DFT results

HSE06 + transition-state theory with r2SCAN prefactors predicts that H_i in a-Ga-Sn-Zn-O (Ga:Sn:Zn = 1:2:4) (mean over sites) (remark: a learned potential made the glass; not checked against measurements; a larger cell would probably lower r2SCAN's barrier at some sites) has a lg(k/s⁻¹) at 100 °C of the lowest-barrier reaction turning metal-bound H into hydroxyl, q = -1 of 2.6, a lg(k/s⁻¹) at 250 °C of the lowest-barrier reaction turning metal-bound H into hydroxyl, q = -1 of 5.7 and a lg(k/s⁻¹) at 400 °C of the lowest-barrier reaction turning metal-bound H into hydroxyl, q = -1 of 7.5.

r2SCAN + transition-state theory gives substitutional Cl on the O site in amorphous In-Ga-O (In:Ga = 1:5) (mean over sites) (remark: a learned potential made the glass; not checked against measurements; a lower hop is often missed; one hop doesn't show how mobile it is) a log10 Γ for the lowest-barrier hop of Cl to another site, Γ in s⁻¹, q = +1, 100 °C of -14.4, a log10 Γ for the lowest-barrier hop of Cl to another site, Γ in s⁻¹, q = +1, 250 °C of -6.5 and a log10 Γ for the lowest-barrier hop of Cl to another site, Γ in s⁻¹, q = +1, 400 °C of -2.1.

r2SCAN + transition-state theory gives interstitial H in amorphous In-Ga-Zn oxide (In:Ga:Zn = 5:1:3) (mean over sites) (remark: a learned potential made the glass; not checked against measurements; leaves out hops that are too fast for the theory, which lowers the mean) a base-10 logarithm of the transition-state-theory rate (per second) of the lowest-barrier proton migration step to another O, q = +1, 400 °C of 8.1.

HSE06 (relaxed in HSE06) + transition-state theory with r2SCAN prefactors predicts that O_i in a-In-Ga-Zn-O (In:Ga:Zn = 1:4:1) (mean over sites) (remark: a learned potential made the glass; not checked against measurements; it may sooner change its charge at some sites; a lower hop is often missed; leaves out hops that are too fast for the theory, which lowers the mean) has a log₁₀(k/s⁻¹) for the lowest-barrier hop of the excess oxide ion, q = -2, 100 °C of 0.5, a log₁₀(k/s⁻¹) for the lowest-barrier hop of the excess oxide ion, q = -2, 250 °C of 4.1 and a log₁₀(k/s⁻¹) for the lowest-barrier hop of the excess oxide ion, q = -2, 400 °C of 6.0.

HSE06 (relaxed in HSE06) + transition-state theory with r2SCAN prefactors predicts that interstitial fluorine in amorphous indium zinc oxide (In:Zn = 5:1) (mean over sites) (remark: a learned potential made the glass; not checked against measurements; a lower hop is often missed; one hop doesn't show how mobile it is) has a log10 Γ for the lowest-barrier hop of F to another site, Γ in s⁻¹, q = -1, 100 °C of -0.4, a log10 Γ for the lowest-barrier hop of F to another site, Γ in s⁻¹, q = -1, 250 °C of 3.4 and a log10 Γ for the lowest-barrier hop of F to another site, Γ in s⁻¹, q = -1, 400 °C of 5.5.

HSE06 + transition-state theory with r2SCAN prefactors gives a N2 molecule at an interstitial site in amorphous InGaZnO with an In:Ga:Zn ratio of 5:1:6 (mean over sites beside voids) (remark: a learned potential made the glass; not checked against measurements; a lower hop is often missed; one hop doesn't show how mobile it is) a common logarithm of the N2 jump rate over the lowest barrier, per second, 100 °C, charge state 0 of -10.5, a common logarithm of the N2 jump rate over the lowest barrier, per second, 250 °C, charge state 0 of -3.7 and a common logarithm of the N2 jump rate over the lowest barrier, per second, 400 °C, charge state 0 of 0.0.